Computed values

orthorhombic Bi2Se3 [Pnma] was studied in r2SCAN+rVV10, where its computed least direct gap equals 1.27 eV. Experiment gives Bi2Se3 (tetradymite, R-3m) a band gap of 0.27 eV (298 K).
SmTmO3 [Pnma] was studied in HSE06 (remark: 4f levels left out), where its computed least direct gap equals 6.40 eV.
Within r2SCAN+U, Li2CoSi4O10 [P212121] is found to have a computed least direct gap of 3.86 eV.
tetragonal lithium copper gallium telluride (LiCuGa₂Te₄) [No. 82] was studied in HSE06+D3, where its computed least direct gap equals 2.06 eV, its computed band gap with spin-orbit coupling equals 1.69 eV, its density equals 5.55 g/cm³ and its energy above competing phases equals 6 meV/atom.